With HSE12, we obtain for La<sub>3</sub>Ni<sub>4</sub>Si<sub>2</sub> in C2/m a calculated band-gap energy of 0.00 eV. With GW (G0W0 from r2SCAN), we obtain for the (0 1 0) surface plane of GeO<sub>4</sub>Si in Cmmm (9.2 Å film) a calculated band-gap energy of 5.48 eV. Calculations on In<sub>2</sub>NiPd in Fm-3m with HSE06 hybrid DFT yield a calculated band-gap energy of 0.00 eV. With HSE12s+SOC, we obtain for Ba<sub>3</sub>Ca<sub>2</sub>O<sub>12</sub>SrTc<sub>2</sub> in P-4 (remark: doubtful: the run may have ended in a false, metastable or unconverged electronic or spin state) a calculated band-gap energy of 0.00 eV.